First-principles data

| formula | space group | case | method | result | expt. |
|---|---|---|---|---|---|
| As | Cmce | sheet, 3 layers | r2SCAN meta-GGA | work function φ 4.33 eV | As (R-3m): work function = 4.79 eV (photoelectric) |
| gallium oxide Ga2O3 | - | (100)-oriented film, approximately 12 Å thick | DFT (PBE) | conduction band minimum below the vacuum level 4.49 eV | - |
| WHfCN | P3m1 | boron at the carbon position (BC), sublattice concentration 1/9 | DFT (PBE) | density of states within about 0.4 eV of the Fermi energy 0.403 states/eV per atom | - |
| Mn-Fe-Co compound Mn2FeCo | Immm | - | DFT (PBEsol) | V/N 10.7 Å³/atom | - |
| Fe2In2CSe | P4mm | - | DFT (PBEsol) | density of states within about 0.4 eV of the Fermi energy 0.582 states/eV per atom | - |
| Ga3AsP2 | P21 | tin at the gallium position (SnGa) (site 2 of 3), sublattice concentration 1/12 | DFT (PBEsol) | calculated largest gap near EF 0.651 eV; calculated energy gap between occupied and unoccupied states 0.000 eV | - |
| Sn2PtS3Se3 | Cm | - | rVV10 | V/N 23.7 Å³/atom | - |
| Si6CSn3Ge2 | Cm | - | GFN1-xTB (tight binding) | bulk modulus B 99 GPa | - |